free-standing HfO2 slab (parent phase: polar orthorhombic Pca21, orientation: (010), cation layers: 6), c as the polar axis, uptake of 1 H2O per surface in a 26 Å² cell; r2SCAN+rVV10 (remark: not checked against measurements; the bare film is only metastable; sensitive to the arrangement of H); Δ(E_vac − E_VBM) relative to the bare film (bulk VBM, mean of the two faces) -0.88 eV
reaction Ru(acac)3(g) + 11/6 Al(CH3)3(g) → Ru(s) + 11/6 Al(acac)(CH3)2(g) + 2/3 CH3CHO(g) + 11/4 C2H4(g) + 5/6 CO2(g), acac: acetylacetonate; rev-vdW-DF2 (remark: this method missed its lab check, putting depositions too far uphill); ΔE_elec of reaction -2.35 eV; Gibbs free energy change at 200 °C for gaseous reactants and products each at 1 bar -4.75 eV; Gibbs free energy change at 300 °C for gaseous reactants and products each at 1 bar -5.22 eV; Gibbs free energy change at 400 °C for gaseous reactants and products each at 1 bar -5.67 eV
w-AlN, Li–Y defect pair (Li_Al–Y_Al), charge -1, spin 1/2, about Cs symmetry, nucleus: Al with 4 N at 1.87 to 1.90 Å, 3.09 Å from the atom with the most spin; HSE06; quadrupole coupling constant CQ(²⁷Al) -1.70 MHz; asymmetry parameter η 0.08; local spin population from Voronoi analysis -0.001 electrons; p-projected spin magnetization within the atom's PAW sphere -0.001 electrons
BHCl2* on Rh(100); rev-vdW-DF2; closest Cl(ads)–Rh(surf) contact 2.46 Å; closest B(ads)–Rh(surf) contact 2.11 Å; closest H(ads)–Rh(surf) contact 1.67 Å; longest Cl-B bond length in the adsorbate 2.03 Å; d(B–H) in the adsorbate 1.41 Å
rocksalt MgO, Sb substituting for Mg (Sb_Mg), charge state +1; r2SCAN + T-matrix (remark: not checked against measurements; the defect's scattering is probably a little low; a charged defect's resonance can depend on the cell's size); ν_res, lowest resonant scattering frequency of phonons, sharp or broad, from phase shifts 4.3 THz
AlN (P63mc) with Te on 1.39% of the N sites (6.7×10²⁰ cm⁻³), periodic array of neutral dopants, at the undoped r2SCAN lattice, site symmetry m, no spin-orbit coupling; TASK on r2SCAN geometries (remark: not checked against measurements); calculated center of gravity of the minority-spin in-gap impurity band relative to the valence-band maximum 0.70 eV; calculated lower edge of the minority-spin impurity band in the gap relative to the VBM 0.49 eV; calculated upper limit of the minority-spin band of impurity gap states above the valence-band maximum (VBM) 0.93 eV; electron filling of the in-gap impurity band (minority spin) 100 %; Te character of the minority-spin in-gap impurity band 40 %; weight on the first coordination shell of Te of the minority-spin impurity band (IB) within the bandgap 6 %
F/O/W(110) (3.5 F nm⁻² adsorbed after ½ ML O in threefold hollows with 2×1 order), reaction 1/2 F2(g) → F(surface), 1.13 nm² slab cell; RPBE//r2SCAN+rVV10 (remark: r2SCAN+rVV10 missed its lab check); mean differential reaction energy over the range from zero to this coverage -3.33 eV
amorphous phase of In-Ga-Zn-O with 2:3:1 cation stoichiometry, O atom (bonded to 3 In and 1 Ga; to 2 In, 1 Ga and 1 Zn without the defect; 3.73 Å from the defect) at interstitial H (charge -1; as a hydroxyl; nearest metals Ga at 2.5 Å, In at 2.6 Å, In at 2.7 Å, In at 3.0 Å and In at 3.2 Å); r2SCAN (remark: such values missed their lab check; a learned potential made the glass; it may ionize in a larger cell; metals trap two of the electrons, and in HSE06 such forms are almost never as stable as charge +1); C_Q(¹⁷O) 3.07 MHz; electric field gradient asymmetry parameter 0.76
amorphous phase of In-Ga-Zn-O with 3:1:2 cation stoichiometry, O atom (neighbours Ga at 1.88 Å (which has 4 O), In at 2.08 Å (5 O), Zn at 2.16 Å (4 O), In at 2.28 Å (6 O); 2.06 Å from the defect) at an O vacancy (charge +2; the missing O was bonded to 1 In, 1 Ga and 1 Zn; nearest metals Zn at 1.8 Å, Ga at 2.0 Å, In at 2.6 Å, In at 3.3 Å and In at 3.4 Å); LAK on r2SCAN geometries (remark: such values missed their lab check; a learned potential made the glass; the structure isn't a minimum in HSE06); C_Q(¹⁷O) 3.35 MHz; electric field gradient asymmetry parameter 0.65
Si(001)-2×1, clean, simulated with four surface dimers per cell, neutral Bi atom on Si's site, in-plane supercell area 1.18 nm²; r2SCAN+rVV10 (remark: this method missed its lab check; includes a rearrangement of the surface); segregation energy from the ninth to the third atomic layer (under a dimer row), negative if favourable -0.35 eV; fourth-layer segregation energy under a dimer row, referenced to the ninth layer, negative if favourable -0.44 eV
bare Mo(110), band of the Pt-C stretch of CH3 bonded to Pt (mixed with the Pt-C stretch of CH3 bonded to two Mo and Pt; one mode per cell) at the reacting site after the step Pt(MeCp)Me3 → Pt(MeCp)Me2* + Me*, 1.1 nm² cell; r2SCAN+rVV10 (remark: such values missed their lab check in r2SCAN+rVV10; other bonds also changed, which the equation doesn't show; the product may have lower forms); vibrational frequency in the harmonic approximation 483 cm⁻¹; harmonic frequency of the deuterated isotopologue (D replacing H) 439 cm⁻¹
transition state of the gas-phase silylation Cu(acac)2 + SiH2Cl2 → Cu(SiHCl2)(acac) + Hacac, doublet path; Hacac: acetylacetone (enol), acac: acetylacetonate; ωB97X-D3(BJ); d(Cu–O) of the breaking bond 1.93 Å; bond order (Mayer) of the Cu–O bond undergoing cleavage 0.63; d(H–Si) of the breaking bond 1.77 Å; bond order (Mayer) of the H–Si bond undergoing cleavage 0.40; Cu···Si separation in the nascent bond 2.50 Å; Mayer bond order (MBO) of the Cu–Si bond being formed 0.53
4H-SiC, complex of a C antisite on the Si site and vanadium substituting for Si, lowest-energy configuration for each charge state; r2SCAN (remark: not checked against measurements); defect relaxation volume in charge state -1 at EF = E_VBM -4.1 Å^3; relaxation volume for q = -1, EF at the CBM -4.4 Å^3; change in formation energy per unit tensile biaxial strain in the (001) plane for charge state -1 with the Fermi level at the valence band maximum 98 meV/%; strain derivative of the defect formation energy for uniaxial stress along [100] (tensile strain positive), charge state -1, EF at the VBM, minimum over defect orientations 14 meV/%; upper limit over orientations of the formation energy vs. tensile strain slope, uniaxial stress along [100], charge -1, Fermi energy at the valence band edge 55 meV/%
(Al, V)-codoped t-ZrO2 (P42/nmc) with dopants on 3.12% and 3.12% of cation sites, respectively, zero pressure, one Zr30AlVO64 SQS; r2SCAN (remark: not checked against measurements); smallest pseudocubic lattice constant 5.082 Å; median of the three pseudocubic lattice parameters 5.082 Å; max(apc, bpc, cpc) 5.232 Å
Ge-I, substitutional Au (Au_Ge), at the measured lattice, charge -2, spin 1/2, about Cs symmetry, nucleus: Au with 4 Ge at 2.42 to 2.45 Å, part of the defect, 2.45 Å from the atom with the most spin; PBEsol on HSE06 geometries (remark: transition-metal guests' couplings missed their lab check; not a gapped ground state in this method; sensitive to the k-mesh; rough, as it's sensitive to the k-mesh; the orbital term is left out, and may be large); isotropic HFCC of gold-197 -0.42 MHz; gold-197 anisotropic hf parameter b (A∥ = a + 2b) 8.65 MHz
amorphous-phase ZrSiO4, one H2O molecule, at one cell's bottleneck, in a ring of 4 Zr, 2 Si and 6 O atoms, centred 2.03 Å from the nearest atom of the undisturbed glass, closest contact H to O 1.63 Å; r2SCAN on r2SCAN+rVV10 geometries (remark: not checked against measurements; a learned potential made the glass; for the intact gas, which may also react with the glass; a lower path may be missing); activation energy for permeation, from the gas phase to the top of the easiest path through the glass 1.09 eV; activation energy for diffusion, from the most stable site to the top of the easiest path through the glass 2.24 eV
amorphous phase of In-Ga-Zn-O with 2:1:2 cation stoichiometry, O atom (neighbours In at 2.09 Å (which has 4 O), In at 2.12 Å (5 O), Zn at 2.17 Å (4 O), In at 2.18 Å (5 O); 2.32 Å from the defect) at an O vacancy (charge +2; the missing O was bonded to 2 In, 1 Ga and 1 Zn; nearest metals Ga at 2.1 Å, Zn at 2.4 Å, In at 2.4 Å, In at 2.7 Å and Ga at 3.0 Å); HSE06 ΔSCF on r2SCAN geometries (remark: not checked against measurements; a learned potential made the glass; includes a lasting rearrangement of the glass; without the cell's charged background, about 0.2 eV higher per unit of positive charge); O 1s core-level shift (CLS) from the mean O binding energy in the pristine film 0.54 eV
Br-terminated Si(100)-(2×1), one Br per dimer atom, after substituting F for 1.7 Br per nm², 1.18 nm² slab cell; r2SCAN+rVV10 (remark: this method missed its lab check on level shifts); highest occupied energy level in the top half of the slab with respect to vacuum -6.09 eV; conduction band minimum of the slab's upper half relative to vacuum -4.82 eV
amorphous In-Zn-O with In:Zn = 2:1, In atom (bonded to 5 O; 2.38 Å from the defect) at an O vacancy (charge +2; the missing O was bonded to 4 In and 1 Zn; nearest metals In at 2.3 Å, In at 2.3 Å, Zn at 2.4 Å, In at 2.4 Å and In at 2.5 Å); r2SCAN (remark: not checked against measurements; a learned potential made the glass; without the cell's charged background, about 0.2 eV higher per unit of positive charge; with the core hole its sign may differ); initial-state In 1s core-level binding energy shift relative to the In average in the defect-free film 0.37 eV; initial-state In 1s core-level binding energy shift relative to the same atom in the defect-free structure -0.13 eV
initially unpassivated ZrN(100) with chlorine adsorbed to an areal density of 14.3 atoms/nm², reaction 1/2 Cl2(g) → Cl(surface), 0.84 nm² slab cell; r2SCAN+rVV10 (remark: not checked against measurements; a rebuilt layer, which a real surface needn't reach; its electronic state is in doubt; the slab may be too thin; this coverage is unstable against its neighbours, or a lower structure was missed); mean differential reaction energy over the range from zero to this coverage -2.47 eV; avg. reaction energy, initial coverage 9.5 nm⁻², final coverage as stated -1.49 eV
the aqueous cleavage of the Si-N bond of Si(OH)3-NHSi(NH2)3 (a cluster model of silicon nitride) by HF with H3O⁺, 3 further explicit waters, etchant at 1 mol/L, its parts already together, associative path; r2SCAN-D4/SMD//B3LYP-D4 (remark: this method missed its lab check; ωB97M-V's Si-N barriers are far below those from measured etch rates); activation free energy at 25 °C (largest rise from the reactants or any earlier minimum) 32.7 kJ mol⁻¹; per-bond log10 TST rate (rate in s⁻¹) for 1 M preassociated etchant at T = 25 °C 7.1
Ir(111)-(2×2) with 0.25 ML of O in fcc sites, I atom (in I3Ti; bonded to Ti, and to Ir of the surface; one of 2 alike) of reacted TiI4 (split into I3Ti (on Ir and O) and I (on Ir)), coverage = 0.98/nm2; PBEsol ΔSCF on r2SCAN+rVV10 geometries (remark: not checked against measurements; other products may be lower); core-level I 3d5/2 binding-energy shift (relative to I bonded to Ti in gaseous titanium tetraiodide, after adding the adsorbate-free surface's work function) -1.40 eV
Ge-Ge bond of the germanium cluster model GeH(GeH3)2-GeH3 undergoing oxidation by peroxyacetic acid plus HF in aqueous solution, 3 additional explicit water molecules, 1 M preassociated etchant, single-step oxidation; B3LYP-D4/C-PCM (remark: this method missed its lab check; B3LYP-D4 and ωB97M-V disagree, so the saddle may be misplaced; ωB97M-V's barriers for Ge and SiGe are far above those from measured etch rates); Gibbs free energy at 25 °C of the upper point relative to the lower point (points taken from the ωB97M-V barrier) 116.1 kJ mol⁻¹
α-GaN, Fe–F defect pair (Fe_Ga–F_i), net magnetization 3 μB (q = +1), 4 μB (q = 0), metastable geometry for q = 0; HISS (remark: the same atoms are lower as another defect; may be a broken-symmetry spin state; the pair isn't bound at some charges; from an extrapolated curve; such barriers missed their lab check, and real ones can be far lower); classical electron trapping barrier from configuration-coordinate potential energy curves, defect charge +1 before capture 1.91 eV
gaseous CrO2Br, name: bromodioxochromium; B2GP-PLYP-D3(BJ)//ωB97X-D3(BJ) (remark: not checked against measurements; spin-contaminated; this method's vertical and adiabatic electronic energies are in an impossible order, so at least one is poor); adiabatic electron affinity 3.03 eV
WC [P-6m2], Zn on C's site; optB86b-vdW on r2SCAN geometries (remark: not checked against measurements); defect formation energy of dissolved Zn, carbon chemical potential from diamond, Zn from its bulk 6.68 eV
ZB AlN containing 12.5% magnesium and 4.17% tungsten (cation basis), zero pressure, one Al40Mg6W2N48 SQS; r2SCAN+rVV10 (remark: not checked against measurements); total energy relative to the wurtzite structure 53.3 meV per formula unit
pristine (110) surface of rutile GeO2, ordered monolayer of C6H6O (R-OH → RO* + H*, R = phenyl, H* on a surface anion), surface density 4.2 molecules per nm², 3 in each cell; optB88-vdW on rev-vdW-DF2 geometries (remark: not checked against measurements; sensitive to the slab's thickness; protons moved, so the layer isn't quite the equation's product); ΔE_rxn per molecule (vs uncoated surface + gas, negative if favourable) -1.64 eV
GaSb [F-43m], in shear on (111) along [-1-12], other stresses relaxed; r2SCAN (remark: this method missed its lab check); ideal shear strength (first maximum of the true stress) 6.82 GPa; τ_ideal/G 0.239
SnO2(110) (rutile, fluorinated, F coverage 9.3 nm⁻²), reaction Sn* + pyridine(g) → Sn(py)* (py = pyridine) at a top Sn atom (originally bonded to 5 O and 1 F), 1.29 nm² slab cell; HSE06-D3(BJ)//r2SCAN+rVV10 (remark: not checked against measurements; a state may be metastable; sensitive to the slab's thickness); reaction energy of ligand uptake 0.60 eV
inward diffusion of B into Si-terminated hexagonal MoSi2(10-11), 1.4 boron atoms nm⁻², surface to subsurface (depth ≤ 2.15 Å), most stable site in each region; rev-vdW-DF2 + harmonic transition-state theory (remark: not checked against measurements); base-10 logarithm of the rate constant in s⁻¹ at 200 °C 0.7; base-10 logarithm of the rate constant in s⁻¹ at 300 °C 2.8; base-10 logarithm of the rate constant in s⁻¹ at 400 °C 4.4
rocksalt PbSe, Sb substituting for Pb (Sb_Pb); r2SCAN+rVV10; Bader charge of the Sb atom in charge state +1 1.02 e